First-principles data

optB88-vdW//rev-vdW-DF2 gives the reaction RuCl(CO)* → Ru(CO)* + Cl* on Ru/Si-terminated CsCl-type RuSi(110) (remark: this method puts whole depositions too far uphill) an energy change of the surface reaction, each species adsorbed on its own of 0.82 eV.

ωB97X-D3(BJ) gives the reactant complex of the gas-phase reaction MoH2Cp2 + Si(OH)(OSiH3)3 → MoH(OSi(OSiH3)3)Cp2 + H2 (singlet; second reactant: a molecular model of a lone silanol; surface modeled: silica) a H–H distance (bond formed in the reaction) of 1.85 Å and a H–H Mayer bond order (bond formed in the reaction) of 0.03.